Relaxed structures from a DFT study of these cases:
- Fe on Ga's site with added H near the interface of Si3N4 on the polar faces of GaN
- Fe on Ga's site near the interface of Si3N4 on the polar faces of GaN

They can include metastable forms and reference structures, such as a clean host or a free molecule. Learned potentials proposed many of the starting structures, and made any amorphous part.

A periodic cell (FeGa74H22N146Si50, charge -1, net moment 1 μB), relaxed in r2SCAN:
293
Lattice="11.4786 0 0 -0.4415 11.4701 0 -0.2932 -0.2245 23.9293" pbc="T T T"
H 7.226 10.312 0.011
N 10.159 1.225 0.436
N 0.031 6.62 0.536
N 9.181 4.395 0.677
N 1.686 0.424 0.821
N 6.989 1.957 0.785
N 3.837 2.706 0.836
N 0.763 3.557 0.829
N 6.129 4.97 0.76
N 3.059 5.765 0.845
N 2.167 8.85 0.816
N 10.536 9.627 0.768
N 4.3 11.085 0.778
N 8.298 7.345 0.914
N 5.257 8.07 0.879
N 7.412 10.401 0.999
Ga 8.733 2.489 1.253
Ga 10.131 7.832 1.337
Ga 9.229 10.964 1.309
Ga 0.404 1.668 1.354
Ga 5.69 3.16 1.41
Ga 10.947 4.861 1.411
Ga 4.749 6.254 1.411
Ga 1.788 7.021 1.352
Ga 0.84 10.175 1.376
Ga 6.525 0.269 1.452
Ga 3.367 0.893 1.454
Ga 2.584 4.079 1.463
Ga 7.843 5.549 1.452
Ga 6.991 8.61 1.54
Ga 3.914 9.332 1.488
N 0.355 1.73 3.323
N 8.792 2.493 3.261
N 10.964 4.813 3.323
N 1.698 7.08 3.329
N 10.102 7.832 3.292
N 0.812 10.114 3.344
N 9.217 10.929 3.281
N 6.528 0.19 3.398
N 3.47 0.938 3.398
N 5.65 3.247 3.366
N 2.571 3.994 3.401
N 7.869 5.53 3.365
N 4.813 6.309 3.376
N 6.993 8.607 3.439
N 3.907 9.358 3.403
Ga 1.678 0.439 3.99
Ga 10.092 1.226 3.99
Ga 7.011 1.985 3.97
Ga 3.897 2.721 4.034
Ga 0.803 3.496 3.995
Ga 9.208 4.254 3.98
Ga 6.096 5.018 4.018
Ga 3.023 5.799 3.985
Ga -0.045 6.583 3.986
Ga 8.334 7.321 3.986
Ga 2.118 8.853 4.015
Ga 10.527 9.638 3.964
Ga 7.454 10.418 4.004
Ga 5.225 8.078 4.056
Ga 4.339 11.15 4.064
N 1.681 0.447 5.947
N 10.097 1.213 5.939
N 7.009 1.975 5.934
N 0.813 3.499 5.944
N 9.214 4.261 5.927
N 3.022 5.797 5.943
N -0.051 6.551 5.917
N 8.313 7.32 5.911
N 10.52 9.621 5.912
N 7.451 10.403 5.943
N 3.897 2.729 5.98
N 6.105 5.018 5.955
N 5.221 8.09 5.986
N 2.128 8.863 5.952
N 4.337 11.153 6.004
Ga 10.089 7.832 6.497
Ga 6.562 0.192 6.612
Ga 3.429 0.951 6.641
Ga 0.379 1.72 6.628
Ga 8.771 2.473 6.598
Ga 5.67 3.228 6.597
Ga 2.576 4.016 6.604
Ga 10.982 4.773 6.585
Ga 7.876 5.535 6.556
Ga 4.783 6.295 6.6
Ga 1.709 7.082 6.587
Ga 7.004 8.619 6.571
Ga 3.883 9.364 6.622
Ga 0.796 10.136 6.632
Ga 9.221 10.895 6.632
N 10.039 7.652 8.401
N 8.766 2.498 8.545
N 5.665 3.226 8.546
N 11 4.768 8.537
N 7.857 5.534 8.491
N 4.792 6.293 8.546
N 1.718 7.09 8.529
N 7 8.624 8.513
N 0.872 10.162 8.544
N 9.207 10.934 8.536
N 6.547 0.184 8.569
N 3.436 0.974 8.597
N 0.4 1.751 8.59
N 2.586 4.028 8.561
N 3.893 9.352 8.559
H 10.242 8.596 8.795
Ga 9.207 4.293 9.125
Ga -0.033 6.564 9.135
Ga 8.285 7.315 9.116
Ga 5.238 8.093 9.14
Ga 10.107 1.196 9.207
Ga 7.005 1.969 9.187
Ga 3.898 2.75 9.219
Ga 0.84 3.512 9.241
Ga 6.118 5.005 9.155
Ga 3.017 5.812 9.198
Ga 2.103 8.88 9.228
Ga 7.501 10.399 9.185
Ga 4.314 11.143 9.175
Ga 1.675 0.429 9.316
Fe 10.749 10.167 9.696
N 8.367 7.407 11.028
N 9.203 4.369 11.052
N 6.154 5.013 11.105
N 3.01 5.829 11.147
N -0.057 6.668 11.052
N 5.261 8.067 11.08
N 4.294 11.113 11.12
N 10.063 1.289 11.159
N 6.998 1.978 11.16
N 3.917 2.795 11.182
N 0.834 3.555 11.242
N 2.148 8.869 11.2
N 7.461 10.415 11.165
N 1.771 0.482 11.344
Ga 10.964 4.897 11.649
N 10.588 9.84 11.619
Ga 6.502 0.161 11.71
Ga 8.775 2.594 11.701
Ga 7.887 5.654 11.713
Ga 4.805 6.273 11.702
Ga 10.117 7.976 11.725
Ga 7.019 8.614 11.704
Ga 3.941 9.298 11.749
Ga 5.692 3.25 11.78
Ga 1.677 7.086 11.814
Ga 3.541 1.006 11.853
Ga 0.355 1.738 11.868
Ga 2.605 4.079 11.922
Ga 9.133 11.055 11.943
Ga 0.965 10.155 12.099
H 0.184 1.571 13.409
N 6.106 -0.04 13.537
H 3.969 1.209 13.492
N 8.93 2.963 13.563
N 10.799 5.198 13.588
N 8.075 5.778 13.635
N 5.009 6.111 13.602
N 9.998 7.795 13.636
N 6.992 8.281 13.595
N 1.407 7.14 13.746
N 2.952 4.274 13.803
N 4.072 8.679 13.753
N 5.586 3.165 13.851
N 9.007 0.022 13.973
H -0.013 4.526 13.996
N 1.625 9.832 14.011
H 6.554 3.396 14.102
Si 9.148 4.58 14.083
Si 8.408 7.418 14.148
H 4.276 9.619 14.126
Si 5.504 7.613 14.193
Si 4.563 4.651 14.347
Si -0.214 6.835 14.265
Si 5.51 1.306 14.507
H 0.439 2.661 14.451
Si 2.402 8.334 14.495
H 9.309 10.987 14.501
Si 6.94 11.192 14.634
Si 8.796 1.73 14.727
N 0.551 3.392 15.163
N 7.201 1.386 15.266
Si 2.176 3.898 15.267
Si 0.904 10.595 15.28
N 1.509 0.806 15.516
N 10.674 10.633 15.692
N 3.367 2.724 15.847
N 9.207 4.34 15.753
N 4.63 0.426 15.903
N 10.075 1.838 15.923
N 5.698 7.642 15.91
N 8.473 7.858 15.861
N 6.583 10.171 15.934
N -0.38 6.785 16.022
N 4.711 4.822 16.085
Si 10.609 3.458 16.175
N 2.809 8.03 16.187
Si -0.12 0.801 16.28
Si 3.013 1.163 16.285
H 9.057 5.131 16.364
N 1.956 5.245 16.404
Si 7.041 8.586 16.44
Si 9.81 7.582 16.898
Si 4.383 7.917 16.909
N 1.294 10.031 16.925
Si 5.26 10.855 16.915
H 6.398 2.023 17.033
Si 4.54 3.327 16.973
Si 3.455 5.382 17.201
Si 0.504 5.745 17.155
Si -0.362 10.197 17.313
N 4.254 9.563 17.548
N 11.072 4.202 17.618
Si 2.517 9.156 17.612
N 5.692 2.338 17.709
H 6.813 6.039 17.835
N 2.588 1.343 17.934
N 10.308 8.909 17.949
N -0.152 0.315 18.01
N 9.399 6.431 18.091
N 4.074 6.682 18.106
N 6.858 0.109 18.174
N 3.503 3.989 18.197
N 7.09 8.757 18.156
H 2.034 0.607 18.342
H 8.747 2.13 18.64
N 0.609 6.736 18.596
Si 7.928 5.984 18.792
Si 2.671 2.724 18.935
Si 7.373 10.35 18.881
Si 5.92 1.264 19.143
N 9.636 2.197 19.132
Si 10.061 3.877 19.053
N 8.354 4.418 19.333
N 2.112 8.835 19.347
Si 10.358 0.677 19.424
Si 10.568 6.503 19.374
N 8.978 10.661 19.512
Si 6.503 8.116 19.719
Si 10.111 9.286 19.651
Si 4.28 6.265 19.827
Si 1.608 7.255 19.948
N 4.978 -0.072 19.95
N 1.292 3.017 19.961
N 3.802 2.295 20.129
N 10.925 4.968 20.079
N 5.429 4.891 20.168
N 7.499 6.851 20.247
N 2.568 5.847 20.276
N 9.902 7.76 20.323
N 4.897 7.912 20.278
N 6.639 9.745 20.318
N 6.397 2.465 20.362
Si 7.114 4.028 20.433
N 2.143 0.307 20.51
Si 1.122 4.642 20.612
N -0.026 9.878 20.606
Si 1.72 10.052 20.588
Si 3.776 0.733 20.795
Si 4.894 3.358 20.754
Si 4.782 9.729 20.803
N 10.989 0.926 21.137
Si 1.13 1.588 21.052
H -0.385 10.695 21.117
Si 8.694 7.361 21.471
H 0.168 8.222 21.527
N 0.707 7.357 21.567
N 3.14 9.866 21.68
Si 7.261 10.086 21.916
N 8.362 0.277 22.145
N 7.363 4.29 22.171
N 0.773 4.819 22.32
N 8.205 8.737 22.317
N 4.518 3.627 22.412
N 9.545 6.015 22.361
N 5.531 10.14 22.404
H 7.565 0.812 22.511
N 4.08 0.93 22.471
Si 9.803 1.25 22.502
N 1.677 2.293 22.532
N 10.122 3.025 22.514
H 5.499 6.109 22.562
Si -0.164 6.226 22.65
Si 8.968 4.384 22.834
Si 5.787 4.711 22.943
Si 3.429 2.396 23.045
Si 0.382 3.342 23.04
Si 4.052 10.82 22.961
H 1.935 8.627 23.724
H 10.17 9.388 23.676
H 7.95 7.269 23.833
H 4.994 7.897 23.788

A periodic cell (FeGa74H22N146Si50, charge +2, net moment 4 μB), relaxed in r2SCAN:
293
Lattice="11.4786 0 0 -0.4415 11.4701 0 -0.2932 -0.2245 23.9293" pbc="T T T"
H 7.219 10.328 0.011
N 10.153 1.229 0.441
N 0.021 6.622 0.54
N 9.18 4.393 0.677
N 1.68 0.431 0.836
N 6.986 1.963 0.791
N 3.833 2.709 0.83
N 0.754 3.555 0.831
N 6.125 4.975 0.751
N 2.163 8.86 0.809
N 10.529 9.631 0.77
N 4.299 11.089 0.778
N 8.287 7.349 0.911
N 5.252 8.081 0.865
N 3.039 5.769 1.011
N 7.408 10.409 1
Ga 8.732 2.487 1.242
Ga 10.11 7.84 1.33
Ga 9.222 10.97 1.303
Ga 6.521 0.274 1.445
Ga 3.37 0.885 1.447
Ga 0.384 1.661 1.353
Ga 5.689 3.163 1.4
Ga 10.935 4.86 1.407
Ga 7.85 5.549 1.441
Ga 4.832 6.278 1.41
Ga 1.706 7.088 1.377
Ga 0.825 10.186 1.371
Ga 2.543 3.982 1.484
Ga 6.994 8.624 1.533
Ga 3.91 9.345 1.482
N 0.35 1.729 3.333
N 8.789 2.492 3.264
N 10.959 4.812 3.323
N 1.698 7.078 3.329
N 10.096 7.832 3.297
N 0.805 10.11 3.349
N 9.213 10.926 3.289
N 6.526 0.189 3.398
N 3.464 0.94 3.4
N 5.644 3.25 3.358
N 2.562 4.001 3.401
N 7.86 5.533 3.358
N 4.794 6.307 3.356
N 6.984 8.609 3.437
N 3.897 9.357 3.4
Ga 1.674 0.438 3.982
Ga 10.082 1.224 3.986
Ga 7.006 1.986 3.953
Ga 3.901 2.719 4.026
Ga 0.785 3.493 3.996
Ga 9.198 4.254 3.969
Ga 6.095 5.012 4.007
Ga 3.017 5.797 4
Ga -0.06 6.576 3.979
Ga 8.323 7.321 3.975
Ga 5.218 8.087 4.047
Ga 2.116 8.865 4.017
Ga 10.52 9.637 3.96
Ga 7.449 10.421 3.998
Ga 4.34 11.152 4.051
N 6.999 1.979 5.924
N 0.81 3.493 5.946
N 9.209 4.266 5.921
N 6.098 5.024 5.943
N 3.017 5.798 5.945
N -0.049 6.544 5.914
N 8.303 7.32 5.909
N 10.517 9.614 5.934
N 1.681 0.438 5.962
N 10.089 1.208 5.957
N 3.893 2.735 5.969
N 5.216 8.088 5.978
N 2.119 8.866 5.965
N 7.455 10.405 5.955
N 4.341 11.149 5.994
Ga 7.867 5.535 6.546
Ga 10.079 7.804 6.462
Ga 6.56 0.2 6.599
Ga 3.446 0.955 6.608
Ga 0.376 1.717 6.616
Ga 8.753 2.485 6.57
Ga 5.665 3.235 6.585
Ga 2.573 4.013 6.601
Ga 10.977 4.766 6.577
Ga 4.781 6.295 6.6
Ga 1.707 7.079 6.588
Ga 6.996 8.619 6.564
Ga 3.886 9.365 6.612
Ga 0.792 10.134 6.617
Ga 9.216 10.893 6.607
N 10.056 7.69 8.407
N 8.739 2.518 8.524
N 5.665 3.239 8.534
N 10.994 4.769 8.53
N 7.861 5.555 8.484
N 4.788 6.292 8.542
N 1.717 7.097 8.529
N 6.997 8.638 8.512
N 6.556 0.192 8.562
N 3.475 0.978 8.563
N 0.39 1.724 8.597
N 2.577 4.022 8.555
H 10.297 8.665 8.571
N 3.885 9.357 8.55
N 0.819 10.155 8.603
N 9.219 10.923 8.583
Ga 9.198 4.315 9.126
Ga -0.021 6.553 9.139
Ga 8.278 7.331 9.119
Ga 5.229 8.086 9.144
Ga 10.057 1.304 9.195
Ga 6.981 1.981 9.191
Ga 3.907 2.766 9.222
Ga 6.119 5.013 9.161
Ga 3.019 5.804 9.203
Ga 7.446 10.4 9.218
Ga 4.332 11.136 9.182
Ga 1.771 0.497 9.28
Ga 0.84 3.517 9.25
Ga 2.137 8.858 9.25
Fe 10.695 10.291 9.633
N 9.203 4.351 11.046
N -0.057 6.657 11.047
N 8.359 7.397 11.023
N 10.066 1.24 11.139
N 6.147 4.993 11.107
N 3.007 5.81 11.144
N 5.253 8.053 11.075
N 4.279 11.099 11.115
N 6.995 1.97 11.154
N 3.899 2.764 11.17
N 0.83 3.538 11.239
N 2.148 8.847 11.199
N 7.436 10.407 11.181
N 1.71 0.429 11.255
N 10.568 9.814 11.492
Ga 6.471 0.169 11.729
Ga 8.768 2.581 11.705
Ga 10.962 4.881 11.661
Ga 7.877 5.634 11.722
Ga 4.801 6.258 11.713
Ga 10.099 7.915 11.738
Ga 7.003 8.595 11.714
Ga 5.67 3.226 11.786
Ga 1.682 7.059 11.828
Ga 3.945 9.287 11.766
Ga 3.494 0.973 11.871
Ga 0.355 1.725 11.863
Ga 2.61 4.061 11.935
Ga 9.084 11.042 11.994
Ga 0.982 10.118 12.112
H 3.677 1.097 13.444
H 0.22 1.505 13.394
N 6.112 0.025 13.562
N 8.957 2.951 13.553
N 10.806 5.201 13.586
N 8.091 5.776 13.631
N 5.022 6.103 13.603
N 10.005 7.813 13.63
N 6.995 8.28 13.595
N 1.41 7.134 13.743
N 4.073 8.682 13.75
N 2.96 4.278 13.803
N 5.587 3.135 13.871
N 9.035 -0.002 13.965
H -0.003 4.533 14.006
N 1.601 9.821 13.992
H 6.559 3.392 14.087
Si 9.162 4.575 14.086
H 4.274 9.617 14.141
Si 8.41 7.419 14.157
Si 5.508 7.608 14.203
Si -0.207 6.837 14.275
Si 4.565 4.652 14.365
H 0.458 2.655 14.467
Si 2.403 8.328 14.499
H 9.334 10.972 14.524
Si 5.624 1.347 14.61
Si 6.962 11.181 14.639
Si 8.845 1.731 14.736
N 0.56 3.402 15.156
N 7.272 1.381 15.307
Si 2.184 3.905 15.273
Si 0.907 10.599 15.277
N 1.528 0.807 15.515
N 10.678 10.642 15.686
N 9.215 4.325 15.751
N 4.669 0.461 15.913
N 10.11 1.838 15.922
N 3.381 2.737 15.851
N 5.704 7.644 15.912
N 8.479 7.856 15.86
N 6.595 10.169 15.933
N -0.377 6.786 16.021
N 4.72 4.832 16.094
Si 10.627 3.462 16.185
N 2.816 8.034 16.18
Si -0.093 0.803 16.297
Si 3.031 1.177 16.285
H 9.037 5.107 16.369
N 1.963 5.253 16.401
Si 7.049 8.582 16.449
Si 9.814 7.579 16.905
Si 4.388 7.922 16.911
N 1.296 10.023 16.91
Si 5.278 10.859 16.93
Si 4.55 3.34 16.99
H 6.441 2.065 17.081
Si 3.457 5.391 17.208
Si 0.512 5.749 17.16
Si -0.359 10.19 17.31
N 4.257 9.572 17.539
N 11.085 4.208 17.627
Si 2.521 9.162 17.613
N 5.707 2.359 17.732
H 6.82 6.032 17.842
N 2.601 1.348 17.932
N -0.137 0.309 18.014
N 10.311 8.907 17.95
N 9.408 6.426 18.095
N 4.074 6.692 18.11
N 6.866 0.113 18.179
N 3.505 3.999 18.205
N 7.096 8.759 18.159
H 2.055 0.605 18.343
H 8.758 2.135 18.648
N 0.617 6.739 18.599
Si 7.937 5.982 18.799
Si 2.676 2.727 18.937
Si 7.383 10.351 18.887
N 9.651 2.197 19.132
Si 10.075 3.877 19.065
Si 5.928 1.264 19.157
N 8.368 4.418 19.346
N 2.118 8.842 19.346
Si 10.367 0.675 19.424
Si 10.576 6.505 19.378
N 8.987 10.661 19.514
Si 6.51 8.116 19.723
Si 10.12 9.287 19.654
Si 4.288 6.272 19.829
Si 1.618 7.262 19.947
N 4.986 -0.074 19.956
N 1.301 3.022 19.968
N 3.806 2.298 20.133
N 10.945 4.972 20.095
N 5.438 4.897 20.181
N 2.578 5.854 20.287
N 7.506 6.851 20.252
N 9.911 7.761 20.329
N 4.903 7.915 20.282
N 6.647 9.745 20.323
N 6.4 2.465 20.379
Si 7.12 4.027 20.433
N 2.15 0.309 20.51
Si 1.146 4.649 20.614
N -0.02 9.877 20.612
Si 1.724 10.056 20.59
Si 3.782 0.734 20.792
Si 4.897 3.362 20.754
Si 4.789 9.726 20.806
Si 1.135 1.587 21.049
N 10.995 0.927 21.14
H -0.38 10.69 21.128
Si 8.697 7.366 21.471
H 0.178 8.232 21.534
N 0.716 7.365 21.577
N 3.144 9.865 21.685
Si 7.268 10.084 21.918
N 8.367 0.278 22.144
N 7.367 4.293 22.175
N 0.804 4.83 22.344
N 8.211 8.735 22.333
N 4.505 3.642 22.418
N 9.551 6.015 22.366
N 5.538 10.135 22.413
H 7.562 0.822 22.477
N 4.087 0.932 22.473
Si 9.807 1.249 22.487
N 1.676 2.291 22.538
N 10.13 3.029 22.518
H 5.495 6.122 22.569
Si -0.166 6.233 22.634
Si 8.973 4.387 22.829
Si 5.794 4.717 22.921
Si 3.427 2.392 23.031
Si 0.379 3.339 23.032
Si 4.056 10.818 22.952
H 1.922 8.64 23.715
H 10.158 9.391 23.678
H 7.943 7.286 23.828
H 5.004 7.924 23.774

A periodic cell (FeGa74H22N146Si50, charge -4), relaxed in r2SCAN:
293
Lattice="11.4786 0 0 -0.4415 11.4701 0 -0.2932 -0.2245 23.9293" pbc="T T T"
H 7.401 10.546 0.081
N 0 6.617 0.531
N 9.133 4.404 0.716
N 9.982 1.269 0.819
N 6.906 1.991 0.848
N 3.785 2.714 0.817
N 0.741 3.538 0.817
N 6.079 4.983 0.755
N 2.109 8.866 0.84
N 4.25 11.093 0.783
N 1.636 0.449 0.922
N 3.016 5.778 0.872
N 8.256 7.364 0.915
N 5.206 8.084 0.888
N 10.468 9.663 0.854
N 7.373 10.433 1.084
Ga 10.093 7.84 1.331
Ga 0.323 1.682 1.406
Ga 8.637 2.522 1.359
Ga 5.612 3.189 1.426
Ga 2.522 4.078 1.445
Ga 10.917 4.837 1.4
Ga 7.805 5.571 1.45
Ga 4.71 6.266 1.41
Ga 1.736 7.029 1.363
Ga 0.781 10.196 1.412
Ga 6.467 0.293 1.475
Ga 3.327 0.913 1.474
Ga 6.949 8.632 1.525
Ga 3.862 9.346 1.5
Ga 9.174 10.984 1.506
N 10.927 4.831 3.333
N 1.654 7.095 3.346
N 10.067 7.848 3.303
N 6.47 0.214 3.429
N 3.434 0.961 3.426
N 0.317 1.758 3.388
N 8.707 2.546 3.368
N 5.59 3.283 3.39
N 2.526 4.01 3.402
N 7.826 5.572 3.378
N 4.774 6.329 3.382
N 6.95 8.623 3.441
N 3.863 9.373 3.417
N 0.771 10.126 3.385
N 9.168 10.934 3.435
Ga 1.634 0.457 4.01
Ga 10.039 1.279 4.016
Ga 6.942 2.015 4.004
Ga 0.762 3.523 4.02
Ga 9.166 4.302 4.011
Ga 6.063 5.048 4.031
Ga 2.984 5.811 3.98
Ga -0.093 6.602 4.011
Ga 8.309 7.357 4.013
Ga 2.076 8.865 4.038
Ga 10.497 9.635 4.017
Ga 7.38 10.429 4.029
Ga 3.846 2.747 4.05
Ga 5.187 8.095 4.062
Ga 4.289 11.164 4.083
N 2.998 5.807 5.943
N -0.091 6.593 5.946
N 8.311 7.368 5.948
N 10.48 9.663 5.949
N 1.644 0.46 5.974
N 10.054 1.271 5.961
N 6.956 1.998 5.967
N 3.862 2.746 5.999
N 0.778 3.529 5.973
N 9.187 4.311 5.957
N 6.088 5.046 5.972
N 5.188 8.106 5.996
N 2.088 8.877 5.973
N 7.376 10.422 5.958
N 4.288 11.161 6.021
Ga 9.155 10.945 6.54
Ga 6.503 0.215 6.626
Ga 0.346 1.741 6.637
Ga 8.723 2.525 6.599
Ga 5.632 3.261 6.613
Ga 2.543 4.035 6.617
Ga 10.957 4.818 6.622
Ga 7.86 5.589 6.584
Ga 4.753 6.311 6.608
Ga 1.68 7.089 6.602
Ga 10.085 7.898 6.647
Ga 6.972 8.632 6.591
Ga 3.839 9.368 6.646
Ga 3.391 0.964 6.651
Ga 0.749 10.148 6.683
N 8.721 2.548 8.546
N 7.866 5.604 8.513
N 1.729 7.063 8.529
N 10.123 7.907 8.539
N 6.979 8.637 8.527
N 9.036 11.064 8.455
N 6.482 0.208 8.578
N 3.396 0.966 8.602
N 0.367 1.739 8.605
N 5.639 3.254 8.559
N 2.566 4.017 8.571
N 10.993 4.805 8.563
N 4.782 6.293 8.552
N 3.853 9.343 8.58
N 0.777 10.133 8.595
H 9.765 10.357 8.804
Ga 9.2 4.346 9.131
Ga 8.387 7.414 9.136
Ga 5.219 8.092 9.148
Ga 10.06 1.273 9.187
Ga 6.969 1.988 9.185
Ga 3.873 2.741 9.223
Ga 0.817 3.52 9.249
Ga 6.132 5.036 9.16
Ga 3.008 5.801 9.203
Ga -0.059 6.671 9.175
Ga 7.391 10.408 9.19
Ga 4.263 11.131 9.189
Ga 1.635 0.388 9.303
Ga 2.027 8.85 9.265
Fe 10.852 9.407 9.865
N 10.053 1.281 11.116
N 9.204 4.349 11.056
N 6.162 4.984 11.108
N 3.041 5.786 11.148
N 0.001 6.54 11.094
N 8.364 7.363 11.052
N 5.291 8.046 11.082
N 7.434 10.405 11.149
N 4.285 11.093 11.129
N 6.988 1.959 11.152
N 3.911 2.758 11.179
N 0.851 3.489 11.25
N 2.219 8.8 11.223
N 1.756 0.431 11.31
N 10.618 9.855 11.647
Ga 6.488 0.151 11.712
Ga 8.764 2.58 11.679
Ga 10.979 4.819 11.667
Ga 7.89 5.63 11.725
Ga 4.825 6.258 11.694
Ga 10.168 7.903 11.674
Ga 7.048 8.591 11.701
Ga 5.682 3.227 11.765
Ga 1.705 7.031 11.826
Ga 3.979 9.27 11.768
Ga 9.148 11.023 11.846
Ga 3.517 0.971 11.859
Ga 0.352 1.68 11.851
Ga 2.614 4.047 11.917
Ga 0.998 10.081 12.04
H 0.151 1.543 13.389
N 6.108 -0.043 13.542
H 3.921 1.175 13.468
N 8.902 2.959 13.531
N 10.811 5.157 13.604
N 5.054 6.102 13.587
N 10.036 7.761 13.607
N 7.032 8.279 13.596
N 8.093 5.765 13.654
N 5.608 3.143 13.834
N 2.987 4.274 13.79
N 1.444 7.092 13.759
N 4.129 8.645 13.765
N 9 0.012 13.928
H -0.001 4.493 14.021
N 1.724 9.785 13.953
H 6.584 3.371 14.055
Si 9.158 4.557 14.09
Si 8.448 7.41 14.14
H 4.311 9.586 14.143
Si 5.554 7.598 14.197
Si 4.601 4.646 14.321
Si -0.186 6.805 14.256
H 0.507 2.663 14.433
H 9.329 10.969 14.406
Si 5.558 1.304 14.527
Si 2.452 8.29 14.485
Si 6.96 11.175 14.622
Si 8.819 1.707 14.673
N 0.614 3.374 15.162
Si 0.989 10.559 15.198
N 7.235 1.377 15.253
Si 2.23 3.9 15.266
N 1.588 0.776 15.407
N 10.751 10.579 15.524
N 10.143 1.819 15.784
N 3.435 2.728 15.821
N 9.232 4.291 15.759
N 4.67 0.432 15.899
N 5.74 7.636 15.911
N 8.507 7.852 15.854
N 6.614 10.169 15.933
N 4.771 4.835 16.044
N -0.347 6.762 16.01
Si -0.071 0.756 16.108
Si 3.049 1.167 16.24
Si 10.654 3.423 16.165
N 2.85 7.997 16.181
H 9.099 5.091 16.364
N 2.014 5.234 16.41
Si 7.077 8.585 16.447
Si 4.633 3.338 16.927
Si 9.845 7.564 16.89
Si 4.423 7.92 16.908
N 1.323 10.005 16.855
Si 5.295 10.86 16.927
H 6.498 2.026 17.039
Si 3.526 5.386 17.182
Si 0.548 5.735 17.15
Si -0.352 10.177 17.186
N 4.267 9.566 17.52
N -0.353 4.208 17.586
Si 2.533 9.15 17.589
N 5.782 2.368 17.683
N -0.149 0.3 17.787
H 6.861 6.013 17.813
N 2.577 1.374 17.867
N 10.337 8.911 17.893
N 9.434 6.42 18.087
N 4.137 6.678 18.099
N 6.829 0.113 18.183
N 3.625 3.998 18.164
N 7.093 8.768 18.158
H 1.99 0.665 18.282
H 8.652 2.212 18.395
N 0.639 6.739 18.584
N 9.585 2.228 18.79
Si 7.959 5.981 18.791
Si 2.813 2.726 18.885
Si 7.382 10.375 18.899
Si 10.078 3.871 19
Si 10.39 0.763 19.185
Si 5.87 1.295 19.167
N 2.133 8.847 19.322
N 8.399 4.439 19.367
Si 10.602 6.497 19.384
N 9.004 10.71 19.388
Si 10.125 9.332 19.603
Si 6.538 8.125 19.723
Si 4.32 6.262 19.828
N 4.064 2.17 19.939
Si 1.634 7.275 19.936
N 5.035 -0.161 19.986
N 1.567 3.114 19.964
N 10.987 4.935 20.044
N 5.463 4.878 20.176
N 7.519 6.844 20.229
N 2.615 5.89 20.277
N 9.911 7.79 20.298
N 4.927 7.903 20.274
N 2.233 0.324 20.439
N 6.493 2.456 20.387
N 6.693 9.729 20.351
Si 7.173 4.025 20.466
N -0.027 9.947 20.549
N 11.131 1.111 20.615
Si 1.208 4.661 20.619
Si 1.713 10.082 20.555
Si 4.968 3.326 20.746
Si 3.84 0.678 20.782
Si 4.779 9.68 20.826
Si 1.173 1.623 20.896
H -0.365 10.873 20.9
N 0.704 7.344 21.543
Si 8.716 7.33 21.467
H 0.153 8.203 21.512
N 3.104 9.837 21.684
Si 7.231 9.998 21.998
N 7.357 4.303 22.2
N 0.795 4.785 22.317
N 9.559 5.978 22.333
N 8.334 0.105 22.376
N 4.488 3.595 22.375
N 8.155 8.627 22.371
N 5.482 10.038 22.437
H 7.555 0.763 22.468
N 4.096 0.918 22.46
N 1.663 2.251 22.472
N 10.115 2.982 22.589
H 5.441 6.092 22.551
Si -0.164 6.184 22.632
Si 9.969 0.822 22.86
Si 8.991 4.311 22.854
Si 5.761 4.7 22.93
Si 3.373 2.367 23.02
Si 0.32 3.266 22.996
Si 4.02 10.785 22.96
H 1.871 8.654 23.748
H 7.92 7.322 23.831
H 4.945 7.931 23.798
H 10.102 9.538 23.765
